DFT results

crystal & symmetry & case & functional & result \\
\hline
cubic Ba2ZrTiO6 & Fm-3m, cubic & (001)-plane biaxial strain: -2% & PET-OMat-S (machine-learned potential) & E_strain 11.59 meV per atom; mean in-plane normal stress in the tension-positive convention -6.845 GPa \\
MgZn2Te3 & Imm2 & +3% biaxial strain in the (001) plane, other dimensions held & PBEsol & direction-averaged hole mass mh (harmonic mean) 0.234 m₀; E_strain 15.11 meV per atom; mean in-plane normal stress in the tension-positive convention 2.551 GPa \\